The reaction [C2H5O]* + Hf(NMe2)4 → NMe2* + [C2H5O]Hf(NMe2)3 (Hf(NMe2)4 = tetrakis(dimethylamido)hafnium) at a full inhibitor layer of ethanol (bound by EtOH + OH* → C2H5O* + H2O; 5.6 per nm²), less one molecule per cell, on Cu2O(100) with 5.6 bridging OH per nm² (a model of copper's native oxide) (1.43 nm² cell) was studied in optB88-vdW//r²SCAN+rVV10 (remark: not checked against measurements; from a constrained structure, not a true saddle), where its E_TS − E(separated reactants) equals 1.81 eV and its transition-state energy relative to the adsorbed state equals 2.67 eV.